Crystal	Symmetry	Method	Square of the largest thickness-shear coupling factor k [%]	Maximum effective transverse piezoelectric stress constant of a clamped thin film [C/m²]	Largest piezoelectric energy harvesting (PEH) figure of merit [GPa]
cubic V₄SiSe₄S₄	F4̄3m, No. 216	r2SCAN+U and PBEsol+U	0.4	0.16	0.22